Simulation summary

Within PBEsol, Ba2MgS2Br2 (I4/mmm) (+3.6% biaxial strain in the (001) plane, other dimensions held) is found to have a strain energy Es of 21.14 meV per atom and an avg. in-plane stress (+ = tension) of 3.025 GPa.